crystal, symmetry, theory, heat of formation [eV atom⁻¹]
monoclinic La6Ge2PTe3, C2/m, r²SCAN+rVV10, -1.64
tetragonal RhPd2Cu5, I4/mmm, r2SCAN meta-GGA, -0.03
LaYIr2B2N2, P4mm, r2SCAN meta-GGA, -1.25
monoclinic K2Ba2USe6, C2/m, r²SCAN+rVV10, -1.68
rhombohedral RbKSn2Br6, R3, r²SCAN+rVV10, -1.28
orthorhombic V4SiTe4, Pbam, r²SCAN+rVV10, -0.54
C10H13AgO2S2, P-1, r²SCAN+rVV10, -0.19
rhombohedral Mg2RhAl3, R-3m, r2SCAN meta-GGA, -0.46